DFT results

When a thin (001)-oriented layer of WAl (slab thickness ca. 12 Å, Miller indices {100} in the underlying cubic lattice, Pt substitution at the outermost Al positions) is calculated with PBEsol, the mean distance to the nearest neighbour is 2.691 Å, the height between the outermost atoms is 10.06 Å and the distance from a replaced site to the nearest atom of the rest of the film is 2.706 Å.